Within DFT-PBEsol, MnCo3Al4 [P4/mmm] is found to have a mass per unit volume of 6.102 g cm⁻³, a ⟨dNN⟩ of 2.455 Å, a lattice constant a of 2.819 Å, a c-axis length of 11.63 Å and an average nearest-neighbor distance around Al (CN = 8) of 2.468 Å. Within PBEsol+DMFT, PtNiGe [P4/nmm] is found to have a highest long-lived on-site d-electron moment in the paramagnetic (PM) phase of 0.000 μB, a max. d-shell μ_inst of 0.961 μB and a quasiparticle mass enhancement of 1.120.